DFT results

ordered Mg$_{0.8}$Zn$_{0.2}$Se (R3m, No. 160) / r2SCAN+rVV10 and r2SCAN (remark: signs depend on the cell's orientation) / e$_{15}$: 0.14 C m⁻² / e$_{22}$: 0.15 C m⁻² / e$_{31}$: 0.12 C m⁻² / e$_{33}$: -0.23 C m⁻²
MgSr$_2$Sb$_2$ (Cmc2$_1$, No. 36) / r2SCAN+rVV10 and r2SCAN (remark: signs depend on the cell's orientation) / e$_{15}$: -0.01 C m⁻² / e$_{24}$: -0.21 C m⁻² / e$_{31}$: 0.06 C m⁻² / e$_{32}$: -0.40 C m⁻² / e$_{33}$: 0.56 C m⁻²